Simulation summary

| Formula | Case | Theory | Remark | BE(Mo 3d5/2) relative to the Fermi edge with single-line experimental calibration [eV] | Mo 3d5/2 chemical shift referenced to the substrate's own Mo 3d5/2 line [eV] | Mo 3d5/2 initial-state shift vs. the substrate line [eV] | Mo 3d5/2 final-state shift vs. the substrate line [eV] |
|---|---|---|---|---|---|---|---|
| bare Mo(110) | surface Mo atom (bonded to 10 Mo, and to O of the adsorbate; 0.1 Å above the adsorbate-free surface's top heavy atom) beside intact adsorbed SiMe3(OH), coverage 0.89 per nm² | r²SCAN ΔSCF on r²SCAN+rVV10 geometries | its lab check passed, but had no case like this | 227.93 | 0.03 | 0.18 | -0.15 |